Task: estimate the WC result for YNi3Al4 (space group Im-3m) (remark: doubtful: it includes the strain energy of another functional's geometry).
Answer: alloy formation enthalpy from the Pm-3m parent compounds YAl and NiAl 539.0 meV atom⁻¹